r2SCAN+rVV10 with HSE06 band edges run on Cd₂ZnTe₂Se (No. 36), tellurium antisite on the selenium site, under the most favorable growth conditions for the defect finished: ΔH_f (E_F = E_VBM + E_g/2) = -0.07 eV
r2SCAN+rVV10 run on MgBeSn₂As₄ (No. 82) finished: shortest Be–As bond length = 2.28 Å, shortest Mg–As bond length = 2.57 Å, shortest Sn–As bond length = 2.61 Å
HSE06 run on Ga(SO₄)F (111̄) (No. 15), outermost layer O, subsurface S, O and 2 O, from the bulk band edges finished: E_vac − E_VBM = 11.5 eV
r2SCAN run on GaMo4Se8 (F-43m), (111) surface, ending in Ga over Se finished: work function φ = 5.5 eV